Calculated properties

non-crystalline Ga-Zn oxide of metal composition Ga:Zn = 1:2, Zn atom (bonded to 4 O; 3.63 Å from the defect) at an O vacancy (charge +2; the missing O was bonded to 2 Ga and 1 Zn; nearest metals Zn at 2.8 Å, Ga at 2.9 Å, Ga at 3.0 Å, Zn at 3.0 Å and Ga at 3.3 Å) / r2SCAN (remark: not checked against measurements; a learned potential made the glass; includes a lasting rearrangement of the glass; without the cell's charged background, about 0.2 eV higher per unit of positive charge; with the core hole its sign may differ) / initial-state Zn 1s core-level shift (CLS) from the mean Zn binding energy in the defect-free film: 0.79 eV / initial-state contribution to the Zn 1s binding energy shift, referenced to the same atom with no defect present: 0.12 eV
non-crystalline In-Zn oxide of metal composition In:Zn = 1:5, Zn atom (bonded to 4 O and 1 H; to 4 O without the defect; 1.81 Å from the defect) at interstitial H (charge -1; as H on metal; nearest metals In at 1.8 Å, Zn at 1.8 Å, Zn at 2.8 Å, Zn at 2.9 Å and Zn at 3.0 Å) / r2SCAN (remark: not checked against measurements; a learned potential made the glass; usually not the lowest form at this charge; without the cell's charged background, about 0.2 eV higher per unit of positive charge; with the core hole its sign may differ) / initial-state Zn 1s core-level shift (CLS) from the mean Zn binding energy in the defect-free film: -0.38 eV / initial-state contribution to the Zn 1s binding energy shift, referenced to the same atom with no defect present: -0.05 eV
amorphous Ga-Zn oxide (Ga:Zn = 1:5), Zn atom (neighbours O at 1.94, 1.95 and 1.98 Å; H at 1.64 Å; nearest metal Zn at 2.59 Å; 1.64 Å from the defect) at interstitial H (charge -1; as H on metal; nearest metals Zn at 1.6 Å, Zn at 1.7 Å, Zn at 2.4 Å, Zn at 2.4 Å and Zn at 3.0 Å) / r2SCAN (remark: not checked against measurements; a learned potential made the glass; usually not the lowest form at this charge; without the cell's charged background, about 0.2 eV higher per unit of positive charge; with the core hole its sign may differ) / initial-state Zn 1s core-level shift (CLS) from the mean Zn binding energy in the defect-free film: 0.54 eV / initial-state contribution to the Zn 1s binding energy shift, referenced to the same atom with no defect present: 0.47 eV